compound	symmetry	system	functional	remark	result
BaTiPCl	R3m	-	PBEsol	doubtful	density of states within about 0.2 eV of the Fermi level 0.582 states/eV per atom
ZrSi₂	I4/mmm	-	PBEsol	-	density of states within about 0.2 eV of the Fermi level 0.784 states/eV per atom; mean Fermi velocity 4.659 10⁵ m/s
NaCl-type LuS	-	biaxial ε_∥ = -2%, (110) plane	PBEsol	doubtful: the k-mesh, or the interpolation on it, may be too coarse	density of states within about 0.2 eV of the Fermi level 0.382 states/eV per atom; mean Fermi velocity 9.698 10⁵ m/s
Ni₃Sn₃Sb	Cm	-	r²SCAN	-	density of states within about 0.2 eV of the Fermi level 0.409 states/eV per atom